Relaxed structures from a DFT study of the reaction O-H* + Y(MeCp)3 → O-Y(MeCp)2* + MeCpH (first ligand exchange) on hydroxylated α-Al2O3(0001), with 15.3 bridging OH per nm²

They can include metastable forms, forms that only their symmetry keeps from distorting, and reference structures, such as a clean host or a free molecule. Many lattices were held, and may come from another functional. Learned potentials proposed many of the starting structures, and made any amorphous part.

A slab (49 Al, 12 C, 34 H, 84 O and 1 Y atoms), relaxed in r2SCAN+rVV10 with the first 35 atoms held:
180
Lattice="12.5758 0 0 -6.2879 10.891 0 0 0 27.5" pbc="T T F"
Al 0.001 0 6
Al 8.085 1.556 6
Al 3.594 3.112 6
Al -0.897 4.668 6
Al 7.187 6.224 6
Al 2.696 7.78 6
Al -1.796 9.335 6
O 11.002 0.59 6.137
O 1.299 1.069 6.137
O 3.871 1.453 6.137
O 6.511 2.146 6.137
O 9.383 2.625 6.137
O -0.621 3.009 6.137
O 2.019 3.702 6.137
O 4.892 4.181 6.137
O 7.464 4.565 6.137
O -2.472 5.258 6.137
O 0.401 5.737 6.137
O 2.972 6.121 6.137
O 5.612 6.814 6.137
O -4.091 7.293 6.137
O -1.519 7.677 6.137
O 1.121 8.369 6.137
O 3.994 8.848 6.137
O 6.565 9.233 6.137
O -3.37 9.925 6.137
O -0.498 10.404 6.137
O 2.074 10.788 6.137
Al 5.39 1.038 7.002
Al 0.899 2.594 7.002
Al 8.984 4.149 7.002
Al 4.492 5.705 7.002
Al 0.001 7.261 7.002
Al -4.49 8.817 7.002
Al 3.594 10.373 7.002
Al 2.695 0.517 7.28
Al 10.779 2.073 7.278
Al 6.29 3.63 7.278
Al 1.798 5.19 7.28
Al -2.694 6.743 7.276
Al 5.388 8.299 7.281
Al 0.901 9.853 7.28
O 4.277 0.066 8.281
O 6.788 0.559 8.276
O 9.6 0.933 8.278
O -0.214 1.622 8.28
O 2.295 2.117 8.284
O 5.108 2.489 8.28
O 7.868 3.179 8.28
O 10.378 3.669 8.272
O 0.619 4.04 8.28
O 3.379 4.728 8.281
O 5.888 5.222 8.281
O 8.697 5.598 8.275
O -1.116 6.29 8.269
O 1.403 6.782 8.279
O 4.208 7.152 8.28
O 6.971 7.847 8.277
O -3.093 8.339 8.274
O -0.283 8.71 8.275
O 2.479 9.404 8.279
O 4.992 9.896 8.277
O -4.772 10.269 8.278
Al 8.089 1.552 9.15
Al 3.597 3.108 9.147
Al -0.904 4.667 9.134
Al 7.187 6.227 9.144
Al 2.701 7.788 9.179
Al -1.794 9.33 9.151
Al -6.288 10.889 9.152
Al 5.392 1.027 9.606
Al 0.892 2.589 9.608
Al 8.976 4.149 9.606
Al 4.497 5.709 9.603
Al 0.001 7.267 9.6
Al -4.492 8.819 9.606
Al 3.592 10.369 9.617
O 0.196 5.62 10.43
O 8.363 0.124 10.464
O 11.187 0.486 10.474
O 1.113 0.964 10.469
O 3.866 1.67 10.456
O 6.694 2.033 10.455
O 9.189 2.52 10.462
O -0.632 3.223 10.456
O 2.21 3.594 10.494
O 4.694 4.078 10.487
O 7.456 4.793 10.465
O -2.292 5.146 10.452
O 2.986 6.316 10.461
O 5.802 6.706 10.459
O 8.308 7.185 10.453
O -1.519 7.894 10.455
O 1.311 8.24 10.461
O 3.796 8.741 10.46
O 6.565 9.464 10.453
O -3.18 9.806 10.463
O -0.678 10.29 10.463
Al 1.773 5.226 11.323
Al 2.697 0.498 11.386
Al 10.759 2.072 11.399
Al 6.294 3.629 11.37
Al -2.685 6.734 11.383
Al 5.374 8.324 11.381
Al 0.921 9.832 11.385
Al -0.008 0.013 11.722
Al 8.046 1.573 11.717
Al 3.586 3.084 11.715
Al -0.917 4.673 11.688
Al 7.178 6.265 11.7
Al -1.803 9.343 11.72
Al 2.647 7.721 11.803
O 5.143 2.644 12.54
H 0.758 3.243 12.546
O 6.934 0.433 12.605
H 4.847 0.569 12.638
O 9.575 1.136 12.605
O -0.383 1.573 12.572
O 2.46 1.981 12.611
O 7.644 3.118 12.61
O -2.046 3.563 12.578
H 8.403 3.73 12.633
O 0.661 4.216 12.566
O 5.988 5.158 12.6
O 8.701 5.766 12.565
O -1.283 6.195 12.603
O 1.585 6.544 12.612
H -0.531 6.82 12.585
O 4.253 7.44 12.592
O 6.776 7.777 12.598
O -2.925 8.206 12.603
H 7.524 8.398 12.638
O -0.262 8.857 12.553
O 2.264 9.296 12.622
O 5.133 9.808 12.59
O -4.757 10.424 12.561
O -2.212 10.866 12.618
H 3.048 9.872 12.667
O 3.232 4.536 12.797
H 4.098 4.982 12.802
H 4.655 6.616 12.875
H 7.331 0.142 13.431
H 2.848 1.682 13.44
H 6.354 4.886 13.449
H -2.546 7.936 13.444
H 5.387 9.416 13.431
H 9.63 1.48 13.5
H -0.557 1.566 13.519
H 5.364 2.767 13.464
H -1.791 3.438 13.503
H 8.845 6.035 13.474
H -0.059 9.056 13.469
H -4.576 10.622 13.48
H 0.987 2.658 14.427
Y 1.671 5.343 14.409
H -0.945 4.672 14.513
H 3.434 8.076 14.803
H 5.585 6.47 14.89
C 0.501 3.086 15.297
C -0.531 4.088 15.33
H 5.307 4.787 15.415
C 3.044 7.34 15.492
C 5.161 5.843 15.679
C 3.721 6.175 15.925
H 1.009 8.125 15.957
C 1.759 7.353 16.085
C 0.659 2.61 16.615
H 5.754 6.017 16.584
C -0.972 4.179 16.669
C 2.84 5.47 16.791
H 1.365 1.847 16.926
C 1.64 6.203 16.901
H -1.728 4.866 17.035
H 3.058 4.542 17.306
C -0.25 3.273 17.459
H 0.776 5.905 17.477
C -0.399 3.071 18.933
H -0.751 2.062 19.175
H -1.12 3.776 19.355
H 0.548 3.213 19.465

A slab (49 Al, 12 C, 34 H, 84 O and 1 Y atoms), relaxed in r2SCAN+rVV10 with the first 35 atoms held:
180
Lattice="12.5758 0 0 -6.2879 10.891 0 0 0 27.5" pbc="T T F"
Al 0.001 0 6
Al 8.085 1.556 6
Al 3.594 3.112 6
Al -0.897 4.668 6
Al 7.187 6.224 6
Al 2.696 7.78 6
Al -1.796 9.335 6
O 11.002 0.59 6.137
O 1.299 1.069 6.137
O 3.871 1.453 6.137
O 6.511 2.146 6.137
O 9.383 2.625 6.137
O -0.621 3.009 6.137
O 2.019 3.702 6.137
O 4.892 4.181 6.137
O 7.464 4.565 6.137
O -2.472 5.258 6.137
O 0.401 5.737 6.137
O 2.972 6.121 6.137
O 5.612 6.814 6.137
O -4.091 7.293 6.137
O -1.519 7.677 6.137
O 1.121 8.369 6.137
O 3.994 8.848 6.137
O 6.565 9.233 6.137
O -3.37 9.925 6.137
O -0.498 10.404 6.137
O 2.074 10.789 6.137
Al 5.391 1.038 7.002
Al 0.899 2.594 7.002
Al 8.984 4.149 7.002
Al 4.492 5.705 7.002
Al 0.001 7.261 7.002
Al -4.49 8.817 7.002
Al 3.594 10.373 7.002
Al 2.696 0.519 7.277
Al 10.78 2.076 7.279
Al 6.29 3.631 7.279
Al 1.795 5.187 7.28
Al -2.695 6.74 7.279
Al 5.391 8.299 7.28
Al 0.9 9.856 7.278
O 4.281 0.066 8.281
O 6.789 0.557 8.279
O 9.601 0.931 8.277
O -0.213 1.622 8.278
O 2.298 2.115 8.272
O 5.109 2.487 8.276
O 7.868 3.177 8.278
O 10.38 3.669 8.273
O 0.614 4.048 8.282
O 3.375 4.737 8.283
O 5.885 5.226 8.275
O 8.698 5.598 8.274
O -1.114 6.293 8.279
O 1.4 6.787 8.28
O 4.204 7.153 8.282
O 6.97 7.846 8.276
O -3.092 8.337 8.275
O -0.28 8.713 8.281
O 2.479 9.402 8.282
O 4.993 9.896 8.277
O -4.771 10.267 8.275
Al 3.597 3.107 9.141
Al 7.185 6.22 9.149
Al -1.797 9.334 9.147
Al 0.007 0 9.151
Al 8.09 1.558 9.151
Al -0.909 4.666 9.165
Al 2.695 7.783 9.151
Al 5.396 1.034 9.609
Al 0.892 2.592 9.605
Al 8.98 4.149 9.612
Al 4.488 5.706 9.608
Al -0.005 7.271 9.6
Al -4.491 8.816 9.603
Al 3.603 10.38 9.607
O 8.291 7.18 10.449
O 8.369 0.125 10.456
O 11.195 0.485 10.466
O 1.121 0.966 10.458
O 3.873 1.671 10.456
O 6.698 2.029 10.464
O 9.2 2.519 10.462
O -0.613 3.238 10.46
O 2.209 3.581 10.458
O 4.699 4.072 10.461
O 7.452 4.786 10.454
O -2.283 5.133 10.458
O 0.21 5.657 10.46
O 2.959 6.342 10.486
O 5.794 6.707 10.456
O -1.521 7.9 10.466
O 1.309 8.254 10.485
O 3.822 8.742 10.456
O 6.574 9.465 10.455
O -3.179 9.813 10.454
O -0.673 10.289 10.473
Al 1.753 5.16 11.342
Al 2.702 0.513 11.378
Al 10.787 2.088 11.393
Al 6.293 3.624 11.398
Al -2.722 6.714 11.366
Al 5.422 8.31 11.385
Al 0.925 9.861 11.372
Al -0.011 0.038 11.721
Al 8.07 1.581 11.72
Al 3.582 3.12 11.699
Al 7.149 6.236 11.719
Al 2.74 7.81 11.719
Al -1.817 9.339 11.707
Al -0.862 4.682 11.766
O 8.68 5.749 12.548
O 6.94 0.427 12.598
H 4.837 0.594 12.641
O 9.609 1.105 12.567
O -0.409 1.559 12.619
O 2.467 2.005 12.615
O 5.109 2.666 12.565
O 7.656 3.093 12.617
O -2.02 3.557 12.617
O 0.665 4.346 12.628
O 3.177 4.698 12.589
O 6.007 5.112 12.574
H 3.962 5.286 12.573
O -1.404 6.204 12.599
O 4.263 7.333 12.56
O 6.781 7.771 12.609
O -2.97 8.227 12.572
H 7.553 8.364 12.63
O -0.264 8.832 12.612
O 2.292 9.334 12.604
O 5.157 9.789 12.599
H 3.028 9.971 12.648
O -4.756 10.451 12.559
O -2.201 10.863 12.616
H 0.328 2.195 12.658
H 8.395 3.725 12.664
H -0.786 6.934 12.697
O 1.65 6.757 12.761
H 0.872 7.337 12.851
H 7.323 0.185 13.447
H 2.886 1.663 13.412
H -1.61 3.277 13.442
H 5.534 9.513 13.439
H 9.767 1.374 13.474
H 5.263 2.893 13.487
H 6.254 4.885 13.476
H 8.872 5.944 13.466
H 4.389 7.589 13.476
H -2.71 7.98 13.463
H -0.176 9.252 13.474
H -4.598 10.69 13.474
Y 1.675 5.076 14.408
H 4.553 5.618 14.507
H 3.589 3.067 14.6
H -0.661 7.387 14.808
H -1.574 4.882 15.002
C 3.723 3.736 15.442
C 4.24 5.074 15.391
C -0.235 6.605 15.424
C -0.724 5.283 15.539
H 1.843 8.544 15.557
C 0.874 6.759 16.294
C 0.092 4.606 16.471
C 1.669 8.011 16.501
C 4.51 5.461 16.718
C 3.696 3.347 16.8
H -0.015 3.577 16.791
C 1.072 5.518 16.937
H 2.642 7.785 16.943
H 4.916 6.42 17.024
H 3.354 2.389 17.176
H 1.15 8.703 17.174
C 4.185 4.402 17.586
H 1.877 5.289 17.622
C 4.274 4.425 19.079
H 5.059 5.107 19.419
H 4.5 3.433 19.48
H 3.339 4.753 19.552

A slab (49 Al, 12 C, 34 H, 84 O and 1 Y atoms), relaxed in r2SCAN+rVV10 with the first 35 atoms held:
180
Lattice="12.5758 0 0 -6.2879 10.891 0 0 0 27.5" pbc="T T F"
Al 0.001 0 6
Al 8.085 1.556 6
Al 3.594 3.112 6
Al -0.897 4.668 6
Al 7.187 6.224 6
Al 2.696 7.78 6
Al -1.796 9.335 6
O 11.002 0.59 6.137
O 1.299 1.069 6.137
O 3.871 1.453 6.137
O 6.511 2.146 6.137
O 9.383 2.625 6.137
O -0.621 3.009 6.137
O 2.019 3.702 6.137
O 4.892 4.181 6.137
O 7.464 4.565 6.137
O -2.472 5.258 6.137
O 0.401 5.737 6.137
O 2.972 6.121 6.137
O 5.612 6.814 6.137
O -4.091 7.293 6.137
O -1.519 7.677 6.137
O 1.121 8.369 6.137
O 3.994 8.848 6.137
O 6.565 9.233 6.137
O -3.37 9.925 6.137
O -0.498 10.404 6.137
O 2.074 10.789 6.137
Al 5.391 1.038 7.002
Al 0.899 2.594 7.002
Al 8.984 4.149 7.002
Al 4.492 5.705 7.002
Al 0.001 7.261 7.002
Al -4.49 8.817 7.002
Al 3.594 10.373 7.002
Al 2.695 0.523 7.278
Al 10.78 2.075 7.279
Al 6.288 3.63 7.279
Al 1.798 5.187 7.28
Al -2.694 6.74 7.279
Al 5.389 8.297 7.28
Al 0.901 9.854 7.278
O 4.274 0.065 8.277
O 6.789 0.556 8.275
O 9.602 0.928 8.276
O -0.215 1.624 8.279
O 2.297 2.116 8.278
O 5.11 2.488 8.273
O 7.872 3.175 8.278
O 10.38 3.672 8.274
O 0.613 4.046 8.274
O 3.379 4.736 8.277
O 5.889 5.226 8.275
O 8.698 5.601 8.279
O -1.117 6.294 8.281
O 1.395 6.784 8.277
O 4.21 7.155 8.278
O 6.971 7.846 8.283
O -3.096 8.341 8.284
O -0.285 8.711 8.278
O 2.482 9.399 8.279
O 4.996 9.889 8.28
O -4.776 10.264 8.282
Al -0.003 0.003 9.149
Al 7.183 6.219 9.148
Al -1.795 9.34 9.138
Al 8.092 1.55 9.15
Al 3.599 3.119 9.163
Al -0.898 4.667 9.151
Al 2.697 7.775 9.153
Al 5.4 1.042 9.595
Al 0.896 2.604 9.607
Al 8.98 4.14 9.606
Al 4.484 5.7 9.612
Al -0.002 7.263 9.608
Al -4.494 8.817 9.604
Al 3.595 10.366 9.612
O 3.888 1.685 10.439
O 8.363 0.116 10.457
O 11.197 0.461 10.461
O 1.11 0.953 10.453
O 6.704 2.027 10.454
O 9.206 2.511 10.461
O -0.625 3.239 10.455
O 2.203 3.6 10.451
O 4.699 4.074 10.465
O 7.455 4.777 10.455
O -2.292 5.144 10.458
O 0.204 5.636 10.462
O 2.966 6.348 10.458
O 5.795 6.695 10.469
O 8.287 7.185 10.472
O -1.539 7.907 10.463
O 1.302 8.261 10.462
O 3.814 8.738 10.468
O 6.583 9.441 10.494
O -3.201 9.832 10.486
O -0.688 10.297 10.457
Al 2.702 0.607 11.344
Al 10.798 2.066 11.384
Al 6.276 3.603 11.38
Al 1.797 5.189 11.385
Al -2.709 6.731 11.362
Al 5.392 8.284 11.403
Al 0.906 9.848 11.397
Al 0.002 0 11.721
Al 8.079 1.565 11.717
Al -0.923 4.699 11.724
Al 7.141 6.189 11.713
Al 2.673 7.799 11.722
Al -1.801 9.356 11.688
Al 3.535 3.115 11.765
O 8.706 5.781 12.545
O 6.931 0.441 12.574
H 4.865 0.605 12.583
O 9.623 1.091 12.558
O -0.391 1.535 12.577
O 2.478 1.968 12.611
H 0.377 2.139 12.601
O 5.117 2.642 12.559
O 7.666 3.083 12.614
O -2.043 3.555 12.602
H 8.427 3.688 12.631
O 0.619 4.232 12.554
O 3.16 4.663 12.625
O 6.026 5.069 12.602
H 3.917 5.274 12.646
O -1.355 6.24 12.609
O 1.531 6.677 12.588
H -0.595 6.849 12.649
O 4.212 7.32 12.564
O -3.014 8.289 12.609
O -0.295 8.884 12.57
O 2.268 9.317 12.618
H -4.331 9.604 12.625
O 5.184 9.763 12.62
O -2.193 10.89 12.608
O 6.728 7.675 12.675
H 3.006 9.949 12.661
O -4.716 10.495 12.69
H 7.579 8.108 12.794
H 6.401 4.799 13.445
H -2.649 7.972 13.443
H 7.194 0.201 13.468
H 9.776 1.315 13.478
H 5.284 2.909 13.465
H -1.69 3.287 13.455
H 0.83 4.422 13.469
H 8.93 5.866 13.471
H 1.858 6.423 13.455
H 4.375 7.538 13.483
H -0.151 9.129 13.489
H 5.546 9.505 13.472
Y 2.676 0.823 14.424
H 5.563 1.026 14.48
H 0.138 2.862 14.645
H -1.87 9.457 14.672
H 12.098 0.326 15.187
H 2.601 4.345 15.163
C 5.159 0.573 15.379
C 0.648 2.236 15.361
C -1.699 10.15 15.488
C 0.331 0.886 15.64
C 1.758 2.615 16.152
C 2.419 3.959 16.175
C 1.24 0.426 16.621
C 5.422 1.014 16.697
H 3.384 3.908 16.687
H 1.807 4.697 16.707
C 2.117 1.489 16.931
C -1.779 9.838 16.859
H 5.863 1.97 16.964
H -5.019 10.329 17.063
H -2.179 8.92 17.276
C 5.028 0.02 17.606
H 2.951 1.442 17.616
C 5.072 0.114 19.098
H 5.83 0.83 19.428
H 4.115 0.435 19.528
H -0.977 10.038 19.55

A slab (49 Al, 12 C, 34 H, 84 O and 1 Y atoms), relaxed in r2SCAN+rVV10 with the first 35 atoms held:
180
Lattice="12.5758 0 0 -6.2879 10.891 0 0 0 27.5" pbc="T T F"
Al 0.001 0 6
Al 8.085 1.556 6
Al 3.594 3.112 6
Al -0.897 4.668 6
Al 7.187 6.224 6
Al 2.696 7.78 6
Al -1.796 9.335 6
O 11.002 0.59 6.137
O 1.299 1.069 6.137
O 3.871 1.453 6.137
O 6.511 2.146 6.137
O 9.383 2.625 6.137
O -0.621 3.009 6.137
O 2.019 3.702 6.137
O 4.892 4.181 6.137
O 7.464 4.565 6.137
O -2.472 5.258 6.137
O 0.401 5.737 6.137
O 2.972 6.121 6.137
O 5.612 6.814 6.137
O -4.091 7.293 6.137
O -1.519 7.677 6.137
O 1.121 8.369 6.137
O 3.994 8.848 6.137
O 6.565 9.233 6.137
O -3.37 9.925 6.137
O -0.498 10.404 6.137
O 2.074 10.789 6.137
Al 5.391 1.038 7.002
Al 0.899 2.594 7.002
Al 8.984 4.149 7.002
Al 4.492 5.705 7.002
Al 0.001 7.261 7.002
Al -4.491 8.817 7.002
Al 3.594 10.373 7.002
Al 2.695 0.517 7.28
Al 10.778 2.074 7.279
Al 6.291 3.63 7.28
Al 1.797 5.188 7.276
Al -2.694 6.743 7.28
Al 5.392 8.298 7.28
Al 0.898 9.856 7.28
O 4.274 0.07 8.28
O 6.787 0.558 8.275
O 9.598 0.93 8.277
O -0.215 1.621 8.278
O 2.293 2.117 8.277
O 5.105 2.487 8.28
O 7.872 3.176 8.279
O 10.385 3.668 8.277
O 0.615 4.042 8.276
O 3.377 4.735 8.276
O 5.89 5.224 8.277
O 8.704 5.597 8.277
O -1.113 6.292 8.275
O 1.4 6.783 8.277
O 4.21 7.153 8.278
O 6.972 7.844 8.279
O -3.094 8.341 8.278
O -0.285 8.714 8.278
O 2.48 9.402 8.279
O 4.991 9.891 8.276
O -4.776 10.267 8.278
Al 3.595 3.114 9.14
Al -0.898 4.67 9.145
Al 2.697 7.782 9.148
Al 6.288 10.887 9.148
Al 8.085 1.552 9.154
Al 7.195 6.221 9.151
Al -1.802 9.341 9.159
Al 5.382 1.036 9.614
Al 0.897 2.581 9.592
Al 8.987 4.144 9.613
Al 4.499 5.701 9.6
Al -0.008 7.276 9.603
Al -4.486 8.818 9.616
Al 3.588 10.37 9.609
O 0.215 5.635 10.447
O 8.362 0.119 10.465
O 11.182 0.468 10.462
O 1.102 0.961 10.471
O 3.842 1.672 10.459
O 6.701 2.03 10.457
O 9.208 2.515 10.468
O -0.606 3.224 10.472
O 2.202 3.611 10.456
O 4.694 4.072 10.463
O 7.464 4.783 10.458
O -2.275 5.143 10.457
O 2.981 6.345 10.46
O 5.801 6.689 10.462
O 8.302 7.179 10.463
O -1.523 7.906 10.46
O 1.308 8.26 10.461
O 3.807 8.733 10.463
O 6.558 9.439 10.461
O -3.197 9.823 10.476
O -0.687 10.302 10.463
Al 1.805 5.227 11.332
Al 10.794 2.067 11.408
Al 6.291 3.621 11.385
Al -2.686 6.739 11.388
Al 5.389 8.263 11.389
Al 0.893 9.856 11.392
Al 2.666 0.554 11.466
Al 8.073 1.577 11.723
Al 3.575 3.072 11.691
Al -0.901 4.689 11.713
Al 7.176 6.229 11.72
Al 2.678 7.81 11.722
Al -1.835 9.371 11.721
Al 6.244 10.843 11.7
H 0.936 3.327 12.231
O 5.123 2.629 12.512
O 1.526 6.661 12.55
O 6.953 0.443 12.613
O 9.615 1.111 12.58
O -0.423 1.455 12.626
O 7.663 3.1 12.618
O -1.997 3.555 12.6
H 8.411 3.724 12.642
O 0.707 4.213 12.564
O 6.027 5.106 12.592
O 8.718 5.755 12.56
O -1.294 6.208 12.604
H -0.564 6.852 12.621
O 4.204 7.29 12.566
O 6.762 7.744 12.623
O -2.945 8.215 12.601
O -0.29 8.892 12.57
O 2.267 9.314 12.631
O 5.118 9.73 12.596
O -4.789 10.449 12.592
O -2.244 10.884 12.619
H 4.768 0.638 12.68
H 0.468 1.833 12.711
O 2.396 2.097 12.693
O 3.204 4.635 12.667
H 3.981 5.233 12.705
H 7.516 8.36 12.664
H 3.022 9.929 12.666
H 7.356 0.159 13.438
H 5.23 2.808 13.449
H 6.382 4.829 13.441
H 5.499 9.483 13.444
H 9.769 1.382 13.488
H -1.736 3.412 13.519
H 8.888 5.977 13.477
H 1.69 6.471 13.475
H 4.377 7.556 13.47
H -2.581 7.953 13.451
H -0.148 9.178 13.474
H -4.616 10.763 13.483
Y 2.21 3.462 14.446
H -0.392 2.437 14.485
H -0.304 5.175 14.588
H 5.456 0.941 14.842
H 5.682 3.618 14.947
H 3.98 0.2 15.444
C -0.187 3.057 15.353
C -0.127 4.493 15.412
C 4.749 3.52 15.494
C 4.756 0.932 15.683
C 4.198 2.297 15.939
H 4.228 5.647 15.941
C 4.015 4.592 16.064
H 5.296 0.57 16.565
C -0.223 2.586 16.688
C 3.11 2.622 16.789
C -0.143 4.846 16.777
C 3.018 4.032 16.887
H -0.263 1.544 16.986
H -0.113 5.86 17.163
H 2.481 1.915 17.312
H 2.277 4.574 17.455
C -0.198 3.682 17.564
C -0.145 3.616 19.057
H -0.677 2.739 19.436
H 0.884 3.554 19.435
H -0.599 4.501 19.511
